Simulation summary

Q: What does PBEsol+DMFT give for a neutral B vacancy in SrCo3B2 [P6/mmm] (36-atom cell)?
A: The largest lasting moment of a d shell in the paramagnet is 0.176 μB and the largest instantaneous moment of a d shell is 1.386 μB.

Task: estimate the PBEsol+DMFT result for a neutral Fe-on-Pd antisite (10-fold site) in FePd5Sb [P4/mmm] (28-atom cell).
Answer: largest lasting moment of a d shell in the paramagnet 3.059 μB and largest instantaneous moment of a d shell 3.150 μB